orthorhombic ordered Sn₀.₅Ge₀.₅S (Pmn2₁) was studied in r2SCAN+rVV10, where its avg. Bader charge (Sn) equals 1.04 e, its avg. Bader charge (Ge) equals 0.83 e and its avg. Bader charge (S) equals -0.94 e.